Simulation summary

When InC (space group F-43m) is calculated with r2SCAN+rVV10, the heat of formation is 1.33 eV/atom.